Computed values

BaZrP2 [C2/m, No. 12] was studied in r²SCAN, where its incompressibility equals 75 GPa.
CoFePdNi [P2/m, No. 10] was studied in GGA-PBEsol, where its length of lattice vector a equals 4.449 Å, its length of lattice vector b equals 2.558 Å, its c-axis length equals 4.464 Å, its D_calc equals 9.792 g/cm3, its mean nearest-neighbour (NN) spacing equals 2.527 Å and its average nearest-neighbor distance around Pd (CN = 12) equals 2.560 Å.
In the lab, undoped MgTe (phase not stated) shows a band gap of 3.49 eV. Within HSE, Ca substituting for Mg (site 1 of 3) in MgTe [R3m] (1 in 21) is found to have a theoretical width of the largest electronic gap close to E_F of 3.294 eV and a theoretical E_LUMO − E_HOMO of 3.294 eV.
Within r2SCAN+D3(BJ), AlInSe5 [Cc] is found to have a cell volume per atom of 27 Å3/atom.